Simulation summary

compound & symmetry & experimental value & method & result \\
\hline
Zn2O(CN2) & P-4m2 & - & r2SCAN+rVV10 & density 4.20 g/cm³; energy above competing phases 16 meV/atom; cohesive energy 4.57 eV/atom \\
MnCoAs & F-43m & - & DFT-r2SCAN & density 7.37 g/cm³; cohesive energy 3.86 eV/atom; states at Fermi level 0.576 per eV per atom \\
MnO2 & Pbcn & MnO2 (pyrolusite, P42/mnm): density 5.08 g/cm³ & r2SCAN+U & density 5.29 g/cm³ \\
CaMgO2 & Cmc21 & - & DFT-r2SCAN & density 3.13 g/cm³; energy above competing phases 73 meV/atom; cohesive energy 5.39 eV/atom \\
BaSiBi2 & P4/mmm & - & DFT-r2SCAN & density 7.17 g/cm³; energy above competing phases 315 meV/atom; cohesive energy 3.10 eV/atom; states at Fermi level 0.72 per eV per atom \\
ScFeSi & P-62m & - & DFT-r2SCAN & density 4.57 g/cm³; energy above competing phases 15 meV/atom; cohesive energy 5.04 eV/atom; states at Fermi level 0.36 per eV per atom \\
CuGaGeP3 & Pnnm & - & r2SCAN+rVV10 & density 4.35 g/cm³; energy above competing phases 64 meV/atom; cohesive energy 3.85 eV/atom; states at Fermi level 0.10 per eV per atom \\
Au2Ir2Te5 & Pm & - & r2SCAN+rVV10 & density 10.97 g/cm³; energy above competing phases 27 meV/atom; cohesive energy 4.15 eV/atom; states at Fermi level 0.22 per eV per atom \\
C6Te2F12 & P21/c & - & r2SCAN+rVV10 & density 3.37 g/cm³; energy above competing phases 325 meV/atom; cohesive energy 4.42 eV/atom \\
lenaite (AgFeS2) & - & density 4.53 g/cm³ (chalcopyrite) & DFT-r2SCAN & density 4.55 g/cm³; cohesive energy 3.80 eV/atom \\
LaVO4 & P6222 & - & DFT-r2SCAN & density 3.93 g/cm³; cohesive energy 6.55 eV/atom \\
Ta3Pt4C & Ama2 & - & DFT-r2SCAN & density 18.54 g/cm³; energy above competing phases 79 meV/atom; cohesive energy 7.48 eV/atom; states at Fermi level 0.36 per eV per atom \\
AgAuNb4Br4F24 & P-1 & - & rev-vdW-DF2 & density 4.02 g/cm³; energy above competing phases 6 meV/atom \\
Ni2Al6O11 & P1 & - & r2SCAN+U & density 4.29 g/cm³; energy above competing phases 17 meV/atom \\
GaSiO2 & C2 & - & DFT-r2SCAN & density 3.49 g/cm³; energy above competing phases 69 meV/atom; cohesive energy 5.49 eV/atom; states at Fermi level 0.05 per eV per atom \\
PdAgGa2 & F-43m & - & DFT-r2SCAN & density 9.10 g/cm³; energy above competing phases 228 meV/atom; cohesive energy 3.28 eV/atom; states at Fermi level 0.21 per eV per atom \\
ScSnO2 & R-3m & - & DFT-r2SCAN & density 5.46 g/cm³; energy above competing phases 124 meV/atom; cohesive energy 5.88 eV/atom; states at Fermi level 0.10 per eV per atom \\
YBe[BO3(OH)](OH) & P21 & - & r2SCAN+rVV10 & density 3.85 g/cm³; energy above competing phases 30 meV/atom; cohesive energy 5.96 eV/atom \\
Al4Mo6O15 & P1 & - & r2SCAN+U & density 5.43 g/cm³; energy above competing phases 195 meV/atom \\
CoGaNbO6 & P21/c & - & r2SCAN+U & density 5.79 g/cm³; energy above competing phases 68 meV/atom \\
SrCaMoTe4 & P2/m & - & r2SCAN+rVV10 & density 5.58 g/cm³; energy above competing phases 50 meV/atom; cohesive energy 4.10 eV/atom; states at Fermi level 0.11 per eV per atom \\
GdCo & I41/amd & - & DFT-r2SCAN & density 8.42 g/cm³; energy above competing phases 35 meV/atom; cohesive energy 4.42 eV/atom; states at Fermi level 0.34 per eV per atom \\
Pd2InF7 & P21/c & - & DFT-r2SCAN & density 5.92 g/cm³; energy above competing phases 51 meV/atom; cohesive energy 3.59 eV/atom \\
GeV2Se5 & P-1 & - & r2SCAN+rVV10 & density 5.28 g/cm³; energy above competing phases 34 meV/atom; cohesive energy 4.14 eV/atom; states at Fermi level 0.21 per eV per atom \\